When an Mg atom dissolved interstitially in amorphous Zr41Si11N48 (seeded in the largest open-volume sites and relaxed, site-averaged) is calculated with r²SCAN (remark: not checked against measurements; a learned potential made the glass; the glass settled further at some sites), the solution energy relative to bulk Mg is 0.21 eV.

We ran optB86b-vdW on r2SCAN geometries on an Ag_Nb center in N3Nb4 (I4/mmm) (lowest-energy inequivalent site) (remark: not checked against measurements) and found that its heat of solution of silver (references: bulk Ag and bulk Nb) is 3.47 eV.

When a struck As lattice atom in aluminium arsenide (F-43m) (single 29.7 eV recoil along [-0.2 -1 -0.57] in a 144-atom cell at 0 K, 4-fold Al coordination, launched 29° from the vector to a bonded neighbour, initial line of flight passing 1.2 Å from the Al atom 2.1 Å ahead) is calculated with r2SCAN molecular dynamics, the PKA kinetic energy at t = 59.87 fs is 3.78 eV, the PKA kinetic energy at t = 88.84 fs is 1.47 eV, the PKA kinetic energy at t = 135.83 fs is 0.49 eV, the PKA kinetic energy at t = 201.09 fs is 0.30 eV, the PKA kinetic energy at t = 303.67 fs is 0.72 eV and the PKA kinetic energy at t = 452.09 fs is 0.17 eV.

When Si_C-Cl_C in 4H-carborundum (P63mc) (4H polytype, charge +2, spin 1/2, on the hexagonal site of C and the quasi-cubic site of C, about Cs symmetry, nucleus: Si with 4 Si at 2.13 to 2.17 Å, part of the defect, 3.41 Å from the atom with the most spin) is calculated with r2SCAN on HSE06 geometries, the atomic spin population (Voronoi partitioning) is 0.000 electrons.

When Cl_i diffusion in dititanium nitride (P42/mnm) (Cl substitutional on a N site by kick-out in the ground state, highest saddle of [001] migration, Cl coordinated by 8 Ti + 4 N) is calculated with r²SCAN (remark: rough, from a coarse k-mesh), the relaxation volume is 11.4 Å^3.

We ran B2GP-PLYP-D3(BJ)//ωB97X-D3(BJ) on the gas-phase dissociative ionization e⁻ + Sc(vinyl)3 → Sc(vinyl)2 + C2H3⁺ + 2 e⁻ (remark: not checked against measurements) and found that its thermochemical threshold at 0 K is 12.27 eV.

When an F atom (bonded to 3 Zn of the surface) of the adsorbed product of the step WF5* → WF4* + F* (earlier: WF6 dissociates at its bond to F) on pristine (10-10)-oriented slab of wurtzite-phase ZnO (adsorbed at a surface density of 0.75 × 10¹⁴ per cm²) is calculated with HSE06 ΔSCF on r2SCAN+rVV10 geometries (remark: its lab check passed, but had no case like this; the product may have lower forms), the binding energy Eb of the fluorine 1s level with respect to the vacuum level of the surface without adsorbates (calibrated to one measured line) is 690.12 eV.

When interstitial Ga in Ta5N6 (P63/mcm) is calculated with r²SCAN (remark: not checked against measurements; the ideal crystal is unstable in this method), the solution energy of Ga relative to bulk Ga is 3.22 eV.

We ran TASK on r2SCAN geometries on Y-substituted β-Ga2O3 (C2/m, Y on Ga sites, Y/(Y+Ga) = 8.33 at.%, 3.2×10²¹ cm⁻³) (neutral impurity under periodic boundary conditions, site surrounded by 6 O, cell held at the undoped r2SCAN lattice, without spin-orbit coupling) (remark: not checked against measurements) and found that its VBM energy of the doped crystal relative to the pristine VBM, after alignment at the host cores is -0.056 eV, its spectral weight PKm(k) of the valence band edge state is 87 %, its percentage contribution of yttrium to the valence band maximum (VBM) is 0.7 %, its shift of the conduction band minimum on doping, referenced to the host atomic cores is 0.264 eV, its band-unfolding weight of the CBM state is 87 % and its atom-projected weight of Y at the conduction band edge EC is 1.7 %.

We ran DD-PBE0 on HSE06 geometries on a Co_Ge center in diamond-cubic germanium (at the measured lattice, charge -1, spin 1, about C3v symmetry, nucleus: Ge with 4 Ge at 2.44 to 2.46 Å, 3.99 Å from the atom with the most spin, mean of 3 alike) (remark: a mean over unlike nuclei or directions; sensitive to the k-mesh) and found that its atomic spin population (Voronoi partitioning) is -0.004 electrons.

We ran GGA-PBEsol on HfO2 in the tetragonal P42/nmc phase with 3.12% yttrium and 3.12% phosphorus substitution on the cation sublattice (zero external stress, random alloy modelled by one Hf30YPO64 SQS) (remark: the same calculation in r2SCAN+rVV10 missed its lab check; the tetragonal cell is distorted, and is tetragonal only on average; the cell is held, and may deform if free) and found that its mean strain-clamped static permittivity, electronic plus ionic is 42.5, its smallest principal static relative permittivity, strain-clamped is 24.0, its intermediate principal static dielectric constant at constant strain is 49.7 and its largest eigenvalue of the static dielectric tensor at fixed strain is 53.7.

We ran ωB97M-V//ωB97X-D3(BJ) on the gas-phase dissociative electron attachment e⁻ + ZrH(vinyl)3 → Zr(vinyl)3 + H⁻ (remark: not checked against measurements) and found that its thermochemical threshold at 0 K is 2.25 eV.

When a Re_V center in vanadium(III) nitride (P-6m2) is calculated with optB86b-vdW on r2SCAN geometries (remark: not checked against measurements), the heat of solution of rhenium (references: bulk Re and bulk V) is 2.10 eV.

When Rh on C's site in C (Fd-3m) (net spin 0 μB at charge +1 and 1 μB at charge 0) is calculated with DD-r2SCAN (remark: such values missed their lab check), the reorganization energy in charge state +1, from the optimized geometry of charge state 0 is 0.34 eV, the S (q = +1, from the q = 0 geometry) is 8.9, the effective phonon energy at charge +1, +1/0 configuration coordinate is 38 meV, the reorganization energy in charge state 0, from the optimized geometry of charge state +1 is 0.32 eV, the S (q = 0, from the q = +1 geometry) is 8.8 and the effective phonon energy at charge 0, +1/0 configuration coordinate is 36 meV.

We ran rev-vdW-DF2 on the fragmentation of surface-bound Co(CH2CHCH2)(CO)3 into Co(CO)3 and CH2CHCH2 adsorbates on Si-terminated CoSi2(111) after preadsorption of 8.1 × 10¹⁴ H atoms/cm² (supercell area of 1.49 nm²) (remark: the layer has a lower arrangement that the search missed; a lower path may have been missed) and found that its Co-C bond length in the transition state (breaking bond) is 3.05 Å, its TS imaginary mode frequency with a frozen slab (absolute value) is 103 cm^-1, its total net Bader charge of the adsorbed species in the TS geometry is -1.23 e and its ZPE correction to the forward barrier is -0.05 eV.

When diffusion of the Mo self-interstitial along the coincidence interface of tetragonal MoSi2(110) with Ru(0001) (7:19 surface unit cells, twist angle 4.2°, in-plane strain in Ru of 1.6% and 1.3%) is calculated with RPBE (remark: the same calculation in r2SCAN missed its lab check; an idealized interface; metastable, as the host can rebuild around the defect; the defect's lowest form includes an antisite, and might come apart), the segregation energy relative to the same defect in bulk MoSi2 (negative = favourable) is -3.31 eV.

We ran LAK ΔSCF on r2SCAN geometries on a Ga atom (neighbours O at 1.80, 1.81 and 1.87 Å; H at 1.67 Å; nearest metal Ga at 2.76 Å; 1.67 Å from the defect) at an O vacancy holding one H (charge +1; as H on metal; the missing O was bonded to 3 Ga; nearest metals Ga at 1.7 Å, Ga at 1.8 Å, Ga at 2.6 Å, Ga at 3.3 Å and Ga at 3.4 Å) in amorphous gallium zinc oxide with an atomic Ga:Zn ratio of 5:1 (remark: not checked against measurements; a learned potential made the glass; includes a lasting rearrangement of the glass; without the cell's charged background, about 0.2 eV higher per unit of positive charge) and found that its Ga 2p core-level binding energy shift relative to the Ga average in the defect-free film is 0.64 eV.

We ran RPBE on rescaled r2SCAN geometries on the V_C–He complex in tungsten monocarbide (P-6m2) (He neighbors: 4 W + 1 C, incl. vacancy formation energy, μ(He) from He(g), μ(C) from elemental C) (remark: not checked against measurements) and found that its solution energy without ZPE correction is 6.48 eV and its solution energy including r2SCAN zero-point energy is 6.57 eV.

When the reaction O-H* + Zr(OMe)4 → O-Zr(OMe)3* + MeOH (first ligand exchange) on hydroxylated α-Al2O3(0001) surface bearing 15.3 bridging OH per nm² (cell area 1.37 nm²) is calculated with r2SCAN+rVV10, the ε_HOMO of the starting slab relative to the vacuum level is -5.57 eV, the E_LUMO of the slab vs. vacuum (before the step) is -0.60 eV and the surface-normal dipole of the simulation cell at the TS minus that of the surface before reaction (positive outwards) is -0.72 e Å.

We ran r2SCAN ΔSCF on r2SCAN+rVV10 geometries on a C atom (in CH3; bonded to 3 H, and to 3 W of the surface) of the adsorbed product of the step InMe3 → InMe2* + Me* on W(110) with one threefold-site O atom per two top-layer W atoms (2×1 periodicity) (adsorbed at a surface density of 0.88 × 10¹⁴ per cm²) (remark: not checked against measurements; the product may have lower forms) and found that its ΔBE(C 1s) vs. C bonded to 3 H and In in InMe3(g) (adsorbate-free surface work function added) is -0.33 eV, its initial-state part of the C 1s shift (relative to C bonded to 3 H and In in gaseous InMe3, after adding the adsorbate-free surface's work function) is 2.22 eV and its final-state (screening) part of the C 1s shift (relative to C bonded to 3 H and In in gaseous InMe3, after adding the adsorbate-free surface's work function) is -2.55 eV.

We ran HSE06//r2SCAN+rVV10 on the reaction I(g) → I(surface) on bare InP(110) following iodine adsorption, 4.1 × 10¹⁴ cm⁻² I added (1.47 nm² supercell) (remark: r2SCAN+rVV10 missed its lab check on metals; a rebuilt layer, which a real surface needn't reach) and found that its ΔEr averaged over coverage from 0 to this value is -2.22 eV.

We ran binary-encounter-Bethe (BEB) theory on G0W0 levels//ωB97X-D3(BJ) on gaseous Se(CF3) (name: (trifluoromethyl)selenium) (remark: not checked against measurements) and found that its total ionisation cross section σ_ion for 12 eV electrons is 0.299 Å², its total ionisation cross section σ_ion for 15 eV electrons is 1.02 Å², its total ionisation cross section σ_ion for 20 eV electrons is 2.43 Å², its total ionisation cross section σ_ion for 30 eV electrons is 5.05 Å², its total ionisation cross section σ_ion for 50 eV electrons is 7.60 Å² and its total ionisation cross section σ_ion for 70 eV electrons is 8.45 Å².

We ran RPBE//r2SCAN+rVV10 on the reaction O-Ta(NMe2)4* + H2O → O-Ta(NMe2)3(OH)* + HNMe2 (co-reactant's ligand exchange; following O-H* + Ta(NMe2)5 → O-Ta(NMe2)4* + HNMe2; the grafted Ta is bonded to one O of the surface) on hydroxylated hexagonal-phase La2O3 (0001) (OH coverage = 10.0 nm⁻²) (1.20 nm² supercell) (remark: not checked against measurements) and found that its reactant adsorption energy (negative if bound) is -0.27 eV, its E(separated products) − E(separated reactants) is -1.14 eV, its reaction energy at the most stable site found, from separated reactants to separated products is -1.42 eV, its product-complex energy relative to the separated reactants (products adsorbed, not yet desorbed) is -0.63 eV and its desorption energy of the volatile product is -0.51 eV.

When an O atom (bonded to 2 Ga and 2 Zn; to 2 Ga and 1 Zn without the defect; 2.05 Å from the defect) at an O vacancy (charge +2; the missing O was bonded to 2 Ga and 1 Zn; nearest metals Ga at 1.7 Å, Ga at 2.0 Å, Zn at 2.3 Å, Ga at 2.6 Å and Ga at 2.7 Å) in amorphous gallium zinc oxide with an atomic Ga:Zn ratio of 1:1 is calculated with LAK on r2SCAN geometries (remark: such values missed their lab check; a learned potential made the glass), the ¹⁷O QCC (C_Q) is -2.66 MHz.

When a Li_Ta center in tantalum(III) nitride (P-62m) (lowest-energy inequivalent site) is calculated with r²SCAN (remark: not checked against measurements; may not be converged with the cell's size), the heat of solution of lithium (references: bulk Li and bulk Ta) is 0.64 eV.

When an O atom (bonded to 1 In and 2 Zn; 3.70 Å from the defect) at interstitial H (charge -1; as a hydroxyl; nearest metals Zn at 2.5 Å, Zn at 2.5 Å, In at 2.7 Å, In at 2.9 Å and Zn at 3.0 Å) in amorphous indium zinc oxide with an atomic In:Zn ratio of 1:2 is calculated with r²SCAN (remark: not checked against measurements; a learned potential made the glass; it may ionize in a larger cell; metals trap two of the electrons, and in HSE06 such forms are almost never as stable as charge +1; includes a lasting rearrangement of the glass; without the cell's charged background, about 0.2 eV higher per unit of positive charge; with the core hole its sign may differ), the initial-state contribution to the O 1s binding energy shift from the average over O atoms in the defect-free film is -0.63 eV and the initial-state ΔBE(O 1s) vs. the same atom without the defect is -0.05 eV.

When a slab model of the orthorhombic Pca21 Hf0.5Zr0.5O2 (001) surface (free-standing, 6 cation layers) (polar along c, Hf and Zr alternating plane by plane, 1×2 supercell, 2 OH⁻ added to the positive end and 2 H⁺ added to the negative end of the polarization, 1 Be replacing Hf and 1 missing O per 53 Å² cell, dopants placed in the outermost cation layer at the negative end) is calculated with r2SCAN+rVV10 (remark: not checked against measurements; includes a lasting rearrangement of the host), the average effective coordination number of Be is 2.9, the ⟨d_bond⟩ of Be is 1.538 Å, the ⟨q_Bader⟩ of Be is 1.72 e, the shortest Be–V_O distance is 2.24 Å and the average change in host bond vectors far from the dopant sites is 0.01 Å.

We ran LAK on r2SCAN geometries on a Ga atom (bonded to 4 O; to 5 O without the defect; 2.14 Å from the defect) at an O vacancy (charge +2; the missing O was bonded to 3 Ga; nearest metals Ga at 2.1 Å, Ga at 2.1 Å, Ga at 2.2 Å, Ga at 3.1 Å and Ga at 3.1 Å) in amorphous Ga2O3 (remark: such values missed their lab check; a learned potential made the glass) and found that its ⁷¹Ga C_Q is 18.1 MHz.

We ran ωB97M-V//r2SCAN+rVV10 with a CCSD(T) cluster correction on the etch step (*O)2SiF(OH) + HF(g) + NH3(g) → (*O)SiF2(OH) + *OH + NH3(g) (HF breaking the Si-O back bond, with NH3 as the proton's relay) on hydroxylated α-quartz SiO2(0001) with 9.7 geminal silanols per nm² (1.44 nm² supercell) (remark: r2SCAN+rVV10 missed its lab check on barriers) and found that its reaction barrier with respect to the path's starting point is 1.20 eV, its transition-state energy vs. reactants at infinite separation is 0.06 eV, its reverse activation barrier relative to an intermediate is 0.62 eV and its overall activation barrier including product desorption (maximum energy increase from any state to a subsequent one) is 1.20 eV.

When an In atom (with a share of the trapped electrons; neighbours O at 2.18, 2.22, 2.31, 2.40 and 2.51 Å; nearest metal Ga at 2.86 Å; 1.98 Å from the defect) at an O vacancy with one H 2.1 Å away (charge -1; as H on metal; the missing O was bonded to 2 In and 1 Ga; the metals nearest to the vacant site are Ga at 1.6 Å, In at 2.0 Å, In at 2.2 Å, In at 3.7 Å and Ga at 3.7 Å) in amorphous indium gallium oxide with an atomic In:Ga ratio of 1:1 is calculated with r2SCAN ΔSCF (remark: not checked against measurements; a learned potential made the glass; it may ionize in a larger cell; metals trap two of the electrons, and in HSE06 such forms are almost never as stable as charge +1; without the cell's charged background, about 0.2 eV higher per unit of positive charge), the In 3d core-level binding energy shift relative to the In average in the defect-free film is -0.23 eV.

We ran RPBE//rev-vdW-DF2 on CH2OH(ads) → CHOH(ads) + H(ads) on Al-terminated Ni2Al3(10-11) and found that its activation energy (Ea) relative to the adsorbed reactant state is 1.55 eV.

We ran binary-encounter-Bethe (BEB) theory on G0W0 levels//ωB97X-D3(BJ) on gaseous SiH3(NSi2H6) (name: trisilylamine (TSA)) (remark: this method missed its lab check) and found that its σ_max (total electron-impact ionization) is 15.0 Å².